First-principles data

According to r²SCAN-D4//ωB97X-D3(BJ), the gas-phase dissociative ionization e⁻ + Zr(NMe2)(OH) → Zr(OH)⁺ + NMe2 + 2 e⁻ (remark: not checked against measurements; a ground state's spin is unsure) has an Eth (thermochemical, 0 K) of 9.73 eV.

According to r²SCAN-D4//ωB97X-D3(BJ), the gas-phase dissociative ionization e⁻ + CoHCl2 → CoHCl + Cl⁺ + 2 e⁻ (remark: not checked against measurements) has an Eth (thermochemical, 0 K) of 16.31 eV.

At the transition-state theory on optB88-vdW//r²SCAN+rVV10 level, the reaction [C2H5O]* + HfCp(NMe2)3 → NMe2* + [C2H5O]Hf(C5H5)(NMe2)2 (HfCp(NMe2)3 = (cyclopentadienyl)tris(dimethylamido)hafnium) at a full inhibitor layer of ethanol (bound by EtOH → C2H5O* + ½ H2; 5.7 per nm²), less one molecule per cell, on clean Ru(0001) surface (1.57 nm² cell, gas at 10 Pa) (remark: not checked against measurements; from a constrained structure, not a true saddle; the products lie above the transition state; the separated products may be too high; with estimated vibrations) shows a log₁₀ of the net reaction rate per surface site (s⁻¹) at 150 °C, side reactions ignored of -7.0, a log₁₀ of the net reaction rate per surface site (s⁻¹) at 250 °C, side reactions ignored of -7.0 and a log₁₀ of the net reaction rate per surface site (s⁻¹) at 350 °C, side reactions ignored of -6.9.

According to B3LYP-D4/C-PCM, aqueous Ge-O scission with HF2⁻ as the etching species (GeCl2(OH)-OGeH3 cluster for GeO2) (3 further explicit waters, etchant at 1 mol/L, associative path) (remark: this method missed its lab check) has a ΔG at 25 °C from the lower to the upper of the two points defining the ωB97M-V barrier of 36.9 kJ mol⁻¹.

According to r²SCAN, polar orthorhombic (Pca21) HfO2 with Mg on 3.12% of the cation sites and compensating vacancies on 1.56% of the O sites ((001) film at 0% biaxial strain, one quasi-random Hf31MgO63 cell, uniform polarization reversal through the tetragonal structure) (remark: the same calculation in r2SCAN+rVV10 missed its lab check; the tetragonal structure is distorted; real films switch at far lower fields) has a theoretical intrinsic coercivity from the steepest slope of the polarization-reversal path, forward of 18.1 MV/cm and an intrinsic coercive field for backward switching, from the steepest slope of the energy path of 14.7 MV/cm.

At the LAK on r²SCAN geometries level, an O atom (bonded to 1 In, 1 Ga and 2 Zn; 3.19 Å from the defect) at interstitial H (charge +1; as a hydroxyl; nearest metals Zn at 2.4 Å, In at 2.5 Å, In at 2.8 Å, Ga at 2.9 Å and Zn at 2.9 Å) in a-In–Ga–Zn–O with cation ratio In:Ga:Zn = 1:3:2 (remark: such values missed their lab check; a learned potential made the glass; the sign means little, as η is near 1) shows a ¹⁷O C_Q of -1.87 MHz.

According to r²SCAN, a Ga atom (bonded to 5 O; 2.55 Å from the defect) at interstitial H (charge -1; as a hydroxyl; nearest metals Ga at 2.6 Å, Zn at 2.6 Å, Zn at 2.8 Å, In at 2.9 Å and In at 3.1 Å) in amorphous InGaZnO4 (remark: not checked against measurements; a learned potential made the glass; metals trap two of the electrons, and in HSE06 such forms are almost never as stable as charge +1; without the cell's charged background, about 0.2 eV higher per unit of positive charge; with the core hole its sign may differ) has a Ga 1s binding energy shift in the initial-state approximation, relative to the Ga mean in the pristine film of 0.14 eV and an initial-state chemical shift of the Ga 1s XPS binding energy from the same atom's defect-free value of -0.17 eV.

According to HSE06-D3//r²SCAN+rVV10, PhSH adsorbed on amorphous SiO2 with 4.1 F per nm² (coverage 0.69 per nm², intact) (remark: not checked against measurements; one small patch, and a learned potential made the glass; the surface is metastable, as it has a lower form) has an adsorption energy E_ads (negative = exothermic) of -0.81 eV.

At the CCSD(T)//ωB97X-D3(BJ) level, gas-phase negative ion formation via e⁻ + SiHCl → SiCl⁻ + H (remark: not checked against measurements) shows an Eth (thermochemical, 0 K) of 1.88 eV.

According to B2GP-PLYP-D3(BJ)//ωB97X-D3(BJ), gaseous GaBr3 (name: gallium tribromide) has an IE_v of 10.93 eV.

At the scalar-relativistic LDA level, a free pair of neutral lithium and iron atoms (lowest electronic state found, head-on collision, by centre-of-mass energy) (remark: not checked against measurements) shows a turning-point distance for a collision energy of 1000 eV of 0.2589 Å and a turning-point distance for a collision energy of 3000 eV of 0.149 Å.

At the r²SCAN+SOC + Boltzmann transport with a constant relaxation time level, La3Ni4Ga2 in C2/m (r2SCAN structure, axes b < c < a) (remark: the same calculation in r2SCAN missed its lab check on Hall coefficients for a constant mean free path) shows a 295 K ordinary Hall coeff. (low field, avg. over directions, − for electrons, + for holes) of 1.37 ×10⁻¹⁰ m³/C.

According to r²SCAN, the point defect Co_i in GaN (net spin 3 μB at charge +2 and 2 μB at charge +1) (remark: this method missed its lab check) has a (2+/1+) CTL above the VBM of 0.48 eV and a (2+/1+) CTL below the CBM of 1.89 eV.

At the PBEsol on rescaled r²SCAN geometries level, a suspended (111)-oriented film, 1.15 nm in thickness, of Nb in Im-3m (12 atomic layers) (remark: functionals differ widely on its moments) shows a N(EF) of 1.10 states/(eV atom).

According to transition-state theory on ωB97M-V//PBE0-D3(BJ), the gas-phase reaction PbEt2 → PbHEt + C2H4 (remark: not checked against measurements; the saddle lies below the separated products) has a log10 k_uni (s⁻¹) in the high-pressure limit at 200 °C of 1.6, a log10 k_uni (s⁻¹) in the high-pressure limit at 300 °C of 3.6 and a log10 k_uni (s⁻¹) in the high-pressure limit at 400 °C of 5.1.

At the DD-r²SCAN level, the point defect Cu_Hf in HfZrO4 in Pc (net spin 2 μB at charge -1 and 1 μB at charge -2) (remark: the host also self-traps holes; such values missed their lab check) shows a vertical emission energy for radiative hole capture at charge state -2 of 0.84 eV and a vertical valence-band-to-defect transition energy, initial charge -1 of 2.89 eV.

At the r²SCAN level, a free-standing 0.85 nm diameter [010] nanowire of TiSi in Pnma (14 atoms per repeat, as Ti7Si7, 300 K, current along the wire, by projection on atomic spheres) (remark: magnetic here, unlike the bulk, perhaps spuriously) shows a proportion of the total ballistic conductance G_bal on atoms with reduced coordination of 92.0 %.

According to r²SCAN+rVV10, the reaction N-H* + AlH3(NMe3) → N-AlH2(NMe3)* + H2 (AlH3(NMe3) = trihydrido(trimethylamine)aluminium) on amorphous Si3N4 with 4.3 NH2 and 4.3 NH per nm² (1.16 nm² cell) (remark: one patch of a glass that a learned potential made; the slab has a lower form) has a Bader net atomic charge of the reacting N at the saddle point of -1.77 e and a Bader net atomic charge of the reacting Al at the saddle point of 2.45 e.

According to LAK on r²SCAN geometries, SnO2:Sb (P42/mnm, 4.17% of the Sn sublattice, [Sb] = 1.1×10²¹ cm⁻³) (periodic array of neutral dopants, at the undoped r2SCAN lattice, no spin-orbit coupling) (remark: not checked against measurements; the Fermi level is uncertain) has a Fermi level position above the CBM of 1.241 eV.

At the r²SCAN+rVV10//rev-vdW-DF2 level, Si2H6* + F* → SiH3SiH2* + HF* on Mo(110) predosed to 10.7 F per nm² (1.12 nm² cell) (remark: the same calculation in rev-vdW-DF2 missed its lab check on clean surfaces' barriers; an adsorbed state may be short-lived; the layer rearranges into a higher form than its reference, and a lower one may exist; the layer has a lower arrangement that the search missed) shows a reverse Ea relative to isolated adsorbed products of 1.77 eV.

At the r²SCAN + Boltzmann transport with a constant mean free path level, Rh6Sn4B in P63/mmc (r2SCAN structure) (remark: this method missed its lab check; a component's sign depends on the scattering that is assumed; so anisotropic that a polycrystal's value can lie far from the mean) shows a low-field Hall coefficient R0 for H ∥ a at T = 295 K of 8.85 ×10⁻¹⁰ m³/C, a low-field ordinary RH (295 K, H ∥ c) of 1.10 ×10⁻¹⁰ m³/C and a 295 K ordinary Hall coeff. (low field, avg. over directions, − for electrons, + for holes) of 6.26 ×10⁻¹⁰ m³/C.

According to r²SCAN on HSE06 geometries, a V_O-V_O pair in hafnon (HfSiO4) (charge +1, spin 1/2, about C2v symmetry, nucleus: O with 1 Si at 1.65 Å and 2 Hf at 2.10 to 2.25 Å, 3.81 Å from the atom with the most spin, mean of 2 alike) (remark: in a test radical the isotropic part was over 25% off the all-electron value) has a ¹⁷O Fermi contact term of -6.58 MHz and an A_dip(¹⁷O) (A∥ = A_iso + 2A_dip) of -1.61 MHz.

According to r²SCAN, wurtzite GaN with 25% Y on the cation sublattice (stress-free, one quasi-random Ga36Y12N48 cell, single domain) (remark: not checked against measurements) has an elastic stiffness C11 of 258 GPa, an elastic stiffness C12 of 127 GPa, an elastic stiffness C13 of 113 GPa, an elastic stiffness C33 of 247 GPa and an elastic stiffness C44 of 70 GPa.

According to r²SCAN, an In atom (neighbours O at 2.13, 2.17, 2.23, 2.25, 2.27 and 2.29 Å; nearest metal Ga at 3.16 Å; 5.07 Å from the defect) at an O vacancy (charge +1; the missing O was bonded to 1 In, 2 Ga and 1 Zn; nearest metals In at 2.0 Å, Ga at 2.0 Å, Zn at 2.5 Å, Ga at 2.5 Å and Ga at 3.5 Å) in amorphous In-Ga-Zn oxide (In:Ga:Zn = 3:2:1) (remark: a learned potential made the glass; this form is never the stable one in HSE06) has a Ns↑ − Ns↓ in the atom's PAW sphere of 0.001 electrons, a np↑ − np↓ within the atomic PAW sphere of 0.000 electrons and a d contribution to the atomic spin moment inside the PAW sphere of 0.001 electrons.